First-principles data

1. hexagonal NbB2: r2SCAN average on-site force constant of Nb 234 N/m, average on-site force constant of B 248 N/m